| Formula | Case | Method | CQ(¹⁴N) [MHz] | N↑ − N↓ in the atom's Voronoi cell [electrons] |
|---|---|---|---|---|
| AlN | Zn–Zr complex (ZnAl–ZrAl), charge +1, spin 1/2, about Cs symmetry, nucleus: N with 4 Al at 1.89 to 1.90 Å, 2.92 Å from the atom with the most spin | r2SCAN on HSE06 geometries | 0.32 | 0.050 |